DFT results

interstitial C near the interface of SiO2 on 4H-SiC(11-20), 0.7 Å into the 4H-SiC from interface 2, bonded to 1 C + 3 Si at charge +2, bonded to 1 C + 3 Si at charge -2 by DFT-HSE06 (remark: one site in one model; the defect moves or rebonds away from this site) → net spin moment (charge state -1) 1 μB, length of the C atom's shortest bond, to C (charge state -1) 1.579 Å, intrinsic atomic orbital (IAO) charge of the C atom (charge state -1) -0.79 e, largest Hirshfeld spin of one atom, on C (charge state -1) 0.58 μB
NH-decorated O vacancy near the interface of amorphous SiO2 on a MoS2 monolayer, d_int = 1.8 Å (in a-SiO2, from interface #1) by HSE06+D3(BJ) (remark: one site in one model) → net spin moment (charge state 0) 0.00 μB
a Si vacancy near the interface of SiO2 on Si0.75Ge0.25(110) strained to Si, 8.7 Å into the Si0.75Ge0.25 from interface 1, at a site bonded to 4 Si by DFT-HSE06 (remark: one site in one model) → net spin moment (charge state +1) 1 μB, shortest distance across the vacancy, Si-Si (charge state +1) 2.93 Å, largest Hirshfeld spin of one atom, on Si (charge state +1) 0.42 μB
V_O + 2 H near the m-HfO2(001)/a-SiO2 interface, within monoclinic HfO2, 0.7 Å away from interface no. 1 by DFT-HSE06 (remark: one site in one model) → net spin moment (charge state -2) 0.00 μB